Computed values

- gas-phase reaction BH2(NEtMe) → BH3 + MeN=CHMe: PBE0-D3(BJ) magnitude of the transition state's imaginary frequency 344 cm-1, C-H distance in the transition state (breaking bond) 2.172 Å, B-N distance in the transition state (breaking bond) 1.733 Å, B-H distance in the transition state (forming bond) 1.230 Å
- the gas-phase reaction Sn(NEtMe)2 → SnH(NEtMe) + MeN=CHMe: PBE0-D3(BJ) magnitude of the transition state's imaginary frequency 757 cm-1, C-H distance in the transition state (breaking bond) 1.682 Å, Sn-N distance in the transition state (breaking bond) 2.295 Å, Sn-H distance in the transition state (forming bond) 1.902 Å
- gas-phase reaction Zr(NHMe)(OMe)3 → ZrH(OMe)3 + HN=CH2: PBE0-D3(BJ) magnitude of the transition state's imaginary frequency 98 cm-1, C-H distance in the transition state (breaking bond) 2.191 Å, Zr-N distance in the transition state (breaking bond) 2.463 Å, Zr-H distance in the transition state (forming bond) 1.921 Å
- gas-phase reaction Ti(NiPr2)(OMe)3 → TiH(OMe)3 + iPrN=CMe2: PBE0-D3(BJ) magnitude of the transition state's imaginary frequency 166 cm-1, C-H distance in the transition state (breaking bond) 1.955 Å, Ti-N distance in the transition state (breaking bond) 2.325 Å, Ti-H distance in the transition state (forming bond) 1.747 Å
- gas-phase reaction W(OMe)6 → WH(OMe)5 + HCHO: PBE0-D3(BJ) magnitude of the transition state's imaginary frequency 168 cm-1, C-H distance in the transition state (breaking bond) 1.704 Å, W-O distance in the transition state (breaking bond) 2.973 Å, W-H distance in the transition state (forming bond) 1.757 Å
- gas-phase reaction Si(NHMe)(OMe)3 → SiH(OMe)3 + HN=CH2: PBE0-D3(BJ) magnitude of the transition state's imaginary frequency 546 cm-1, C-H distance in the transition state (breaking bond) 1.613 Å, Si-N distance in the transition state (breaking bond) 2.081 Å, Si-H distance in the transition state (forming bond) 1.606 Å
- gas-phase reaction V(NEt2)4 + H2O → V(NEt2)3(OH) + HNEt2: PBE0-D3(BJ) magnitude of the transition state's imaginary frequency 656 cm-1, O-H distance in the transition state (breaking bond) 1.146 Å, V-N distance in the transition state (breaking bond) 2.101 Å, N-H distance in the transition state (forming bond) 1.346 Å, V-O distance in the transition state (forming bond) 2.275 Å
- the gas-phase reaction Ti(NEtMe)(OMe)3 → TiH(OMe)3 + MeN=CHMe: PBE0-D3(BJ) magnitude of the transition state's imaginary frequency 183 cm-1, C-H distance in the transition state (breaking bond) 2.013 Å, Ti-N distance in the transition state (breaking bond) 2.340 Å, Ti-H distance in the transition state (forming bond) 1.758 Å
- gas-phase reaction Ti(OMe)4 + NH3 → Ti(NH2)(OMe)3 + MeOH: PBE0-D3(BJ) magnitude of the transition state's imaginary frequency 861 cm-1, N-H distance in the transition state (breaking bond) 1.341 Å, Ti-O distance in the transition state (breaking bond) 2.135 Å, O-H distance in the transition state (forming bond) 1.146 Å, Ti-N distance in the transition state (forming bond) 2.108 Å
- gas-phase reaction Si(NMe2)3(O2CH) → SiH(NMe2)3 + CO2: PBE0-D3(BJ) magnitude of the transition state's imaginary frequency 335 cm-1, C-H distance in the transition state (breaking bond) 1.288 Å, Si-O distance in the transition state (breaking bond) 2.288 Å, Si-H distance in the transition state (forming bond) 1.725 Å
- gas-phase reaction TeCl2 + H2O → TeCl(OH) + HCl: PBE0-D3(BJ) magnitude of the transition state's imaginary frequency 650 cm-1, O-H distance in the transition state (breaking bond) 1.259 Å, Te-Cl distance in the transition state (breaking bond) 2.885 Å, Cl-H distance in the transition state (forming bond) 1.505 Å, Te-O distance in the transition state (forming bond) 2.053 Å
- gas-phase reaction Al(iPr)3 + HF → Al(iPr)2F + C3H8: PBE0-D3(BJ) magnitude of the transition state's imaginary frequency 250 cm-1, F-H distance in the transition state (breaking bond) 1.010 Å, Al-C distance in the transition state (breaking bond) 2.069 Å, C-H distance in the transition state (forming bond) 1.700 Å, Al-F distance in the transition state (forming bond) 2.051 Å
- gas-phase reaction NbMe5 + NH3 → NbMe4(NH2) + CH4: PBE0-D3(BJ) magnitude of the transition state's imaginary frequency 1334 cm-1, N-H distance in the transition state (breaking bond) 1.315 Å, Nb-C distance in the transition state (breaking bond) 2.471 Å, C-H distance in the transition state (forming bond) 1.377 Å, Nb-N distance in the transition state (forming bond) 2.173 Å
- the gas-phase reaction AlH3 + HF → AlH2F + H2: PBE0-D3(BJ) magnitude of the transition state's imaginary frequency 446 cm-1, F-H distance in the transition state (breaking bond) 1.032 Å, Al-H distance in the transition state (breaking bond) 1.687 Å, H-H distance in the transition state (forming bond) 1.274 Å, Al-F distance in the transition state (forming bond) 1.980 Å
- gas-phase reaction In(NHMe)3 → InH(NHMe)2 + HN=CH2: PBE0-D3(BJ) magnitude of the transition state's imaginary frequency 728 cm-1, C-H distance in the transition state (breaking bond) 1.707 Å, In-N distance in the transition state (breaking bond) 2.278 Å, In-H distance in the transition state (forming bond) 1.910 Å
- gas-phase reaction MoCp2H2 + H2 → MoCpH3 + CpH: PBE0-D3(BJ) magnitude of the transition state's imaginary frequency 1040 cm-1, H-H distance in the transition state (breaking bond) 1.254 Å, Mo-C distance in the transition state (breaking bond) 2.434 Å, C-H distance in the transition state (forming bond) 1.509 Å, Mo-H distance in the transition state (forming bond) 1.714 Å
- gas-phase reaction Sb(vinyl)3 → SbH(vinyl)2 + C2H2: PBE0-D3(BJ) magnitude of the transition state's imaginary frequency 754 cm-1, C-H distance in the transition state (breaking bond) 1.330 Å, Sb-C distance in the transition state (breaking bond) 2.949 Å, Sb-H distance in the transition state (forming bond) 1.969 Å
- gas-phase reaction Ta(NEt2)5 + H2O → Ta(NEt2)4(OH) + HNEt2: PBE0-D3(BJ) magnitude of the transition state's imaginary frequency 636 cm-1, O-H distance in the transition state (breaking bond) 1.117 Å, Ta-N distance in the transition state (breaking bond) 2.265 Å, N-H distance in the transition state (forming bond) 1.436 Å, Ta-O distance in the transition state (forming bond) 2.309 Å